DFT results

Task: estimate the a learned potential, on a structure that the potential relaxed and DFT didn't result for trigonal Zn₃B₅N₇ (P321).
Answer: mean atomic volume of the structure optimised with a machine-learned potential and not with DFT 12.22 A^3/atom, E_f (MLIP energy and geometry, not DFT-relaxed) -0.346 eV per atom and machine-learned force field energy above the hull of competing phases (MLFF-optimised geometry, not optimised by DFT) 550 meV per atom

Q: What does a learned potential, on a structure that the potential relaxed and DFT didn't give for LiTmTe2O6 (R3)?
A: The mean atomic volume of the structure optimised with a machine-learned potential and not with DFT is 16.05 A^3/atom, the E_f (MLIP energy and geometry, not DFT-relaxed) is -2.054 eV per atom and the machine-learned force field energy above the hull of competing phases (MLFF-optimised geometry, not optimised by DFT) is 79 meV per atom.

Q: What does a learned potential, on a structure that the potential relaxed and DFT didn't give for hexagonal RbLi₅O₃ (P6̄)?
A: The mean atomic volume of the structure optimised with a machine-learned potential and not with DFT is 10.75 A^3/atom, the E_f (MLIP energy and geometry, not DFT-relaxed) is -1.778 eV per atom and the machine-learned force field energy above the hull of competing phases (MLFF-optimised geometry, not optimised by DFT) is 150 meV per atom.

Q: What does a learned potential, on a structure that the potential relaxed and DFT didn't give for monoclinic KAg₂F₇ (C2)?
A: The mean atomic volume of the structure optimised with a machine-learned potential and not with DFT is 15.45 A^3/atom, the E_f (MLIP energy and geometry, not DFT-relaxed) is -1.375 eV per atom and the machine-learned force field energy above the hull of competing phases (MLFF-optimised geometry, not optimised by DFT) is 38 meV per atom.

Task: estimate the a learned potential, on a structure that the potential relaxed and DFT didn't result for La7B2N9 (P-6).
Answer: mean atomic volume of the structure optimised with a machine-learned potential and not with DFT 15.76 A^3/atom, E_f (MLIP energy and geometry, not DFT-relaxed) -1.404 eV per atom and machine-learned force field energy above the hull of competing phases (MLFF-optimised geometry, not optimised by DFT) 72 meV per atom

Task: estimate the a learned potential, on a structure that the potential relaxed and DFT didn't result for orthorhombic MnGe₅Ta₂O₁₆ (Pmmm).
Answer: mean atomic volume of the structure optimised with a machine-learned potential and not with DFT 10.08 A^3/atom, E_f (MLIP energy and geometry, not DFT-relaxed) -2.253 eV per atom and machine-learned force field energy above the hull of competing phases (MLFF-optimised geometry, not optimised by DFT) 102 meV per atom

Q: What does a learned potential, on a structure that the potential relaxed and DFT didn't give for tetragonal Nb₆Fe₁₆Sn₄Si₃ (I4/mmm)?
A: The mean atomic volume of the structure optimised with a machine-learned potential and not with DFT is 13.98 A^3/atom, the E_f (MLIP energy and geometry, not DFT-relaxed) is -0.029 eV per atom and the machine-learned force field energy above the hull of competing phases (MLFF-optimised geometry, not optimised by DFT) is 202 meV per atom.

Q: What does a learned potential, on a structure that the potential relaxed and DFT didn't give for tetragonal Fe₂Si₃ (P4̄c2)?
A: The mean atomic volume of the structure optimised with a machine-learned potential and not with DFT is 11.83 A^3/atom, the E_f (MLIP energy and geometry, not DFT-relaxed) is -0.292 eV per atom and the machine-learned force field energy above the hull of competing phases (MLFF-optimised geometry, not optimised by DFT) is 63 meV per atom.

Q: What does a learned potential, on a structure that the potential relaxed and DFT didn't give for rhombohedral LaBiCoAlO₆ (R3)?
A: The mean atomic volume of the structure optimised with a machine-learned potential and not with DFT is 10.79 A^3/atom, the E_f (MLIP energy and geometry, not DFT-relaxed) is -2.454 eV per atom and the machine-learned force field energy above the hull of competing phases (MLFF-optimised geometry, not optimised by DFT) is 55 meV per atom.

Q: What does a learned potential, on a structure that the potential relaxed and DFT didn't give for rhombohedral NaCuAs₂O₆ (R3)?
A: The mean atomic volume of the structure optimised with a machine-learned potential and not with DFT is 11.02 A^3/atom, the E_f (MLIP energy and geometry, not DFT-relaxed) is -1.444 eV per atom and the machine-learned force field energy above the hull of competing phases (MLFF-optimised geometry, not optimised by DFT) is 52 meV per atom.

Q: What does a learned potential, on a structure that the potential relaxed and DFT didn't give for orthorhombic Mn₂Co₂B (Ibam)?
A: The mean atomic volume of the structure optimised with a machine-learned potential and not with DFT is 9.83 A^3/atom, the E_f (MLIP energy and geometry, not DFT-relaxed) is -0.007 eV per atom and the machine-learned force field energy above the hull of competing phases (MLFF-optimised geometry, not optimised by DFT) is 228 meV per atom.

Task: estimate the a learned potential, on a structure that the potential relaxed and DFT didn't result for tetragonal Li₃NbSiN₄ (I4̄).
Answer: mean atomic volume of the structure optimised with a machine-learned potential and not with DFT 11.24 A^3/atom, E_f (MLIP energy and geometry, not DFT-relaxed) -0.937 eV per atom and machine-learned force field energy above the hull of competing phases (MLFF-optimised geometry, not optimised by DFT) 118 meV per atom

Task: estimate the a learned potential, on a structure that the potential relaxed and DFT didn't result for tetragonal MnCoSn (P4/nmm).
Answer: mean atomic volume of the structure optimised with a machine-learned potential and not with DFT 16.37 A^3/atom, E_f (MLIP energy and geometry, not DFT-relaxed) -0.088 eV per atom and machine-learned force field energy above the hull of competing phases (MLFF-optimised geometry, not optimised by DFT) 74 meV per atom

Q: What does a learned potential, on a structure that the potential relaxed and DFT didn't give for orthorhombic NaCuGe₂O₆ (Cmmm)?
A: The mean atomic volume of the structure optimised with a machine-learned potential and not with DFT is 9.83 A^3/atom, the E_f (MLIP energy and geometry, not DFT-relaxed) is -1.577 eV per atom and the machine-learned force field energy above the hull of competing phases (MLFF-optimised geometry, not optimised by DFT) is 119 meV per atom.

Task: estimate the a learned potential, on a structure that the potential relaxed and DFT didn't result for triclinic LiTlBF₅ (P1̄).
Answer: mean atomic volume of the structure optimised with a machine-learned potential and not with DFT 15.54 A^3/atom, E_f (MLIP energy and geometry, not DFT-relaxed) -2.834 eV per atom and machine-learned force field energy above the hull of competing phases (MLFF-optimised geometry, not optimised by DFT) 70 meV per atom

Q: What does a learned potential, on a structure that the potential relaxed and DFT didn't give for rhombohedral Mg₂GeVO₆ (R3)?
A: The mean atomic volume of the structure optimised with a machine-learned potential and not with DFT is 9.73 A^3/atom, the E_f (MLIP energy and geometry, not DFT-relaxed) is -2.606 eV per atom and the machine-learned force field energy above the hull of competing phases (MLFF-optimised geometry, not optimised by DFT) is 54 meV per atom.